{"compound": "Tl2HgGe2Cl6", "space_group": "P-1, No. 2", "method": "r2SCAN+rVV10", "Bader partial charge averaged over Tl sites [e]": 0.75, "Bader partial charge averaged over Hg sites [e]": 0.02, "Bader partial charge averaged over Ge sites [e]": 1.12, "Bader partial charge averaged over Cl sites [e]": -0.62}